Computed values

formula & case & functional & remark & binding energy (positive = bound) relative to interstitial H located 7.0 Å into the Ge, with the Fermi level at the Ge valence band maximum [eV] & energy released on capture of an interstitial H atom from 7.0 Å inside the Ge with the Fermi level midway between the VBM and CBM of Ge [eV] & binding energy relative to interstitial H at a depth of 7.0 Å in the Ge (positive if bound) with the Fermi level at the Ge conduction band minimum [eV] \\
\hline
trivalent germanium center (three Ge-Ge back bonds) plus added hydrogen near the (001) Ge/SiO₂ boundary & 0.7 Å into the Ge from interface 1 & r2SCAN meta-GGA & one site in one model; a lower structure may be missing; not checked against measurements & 1.89 & 1.89 & 1.74 \\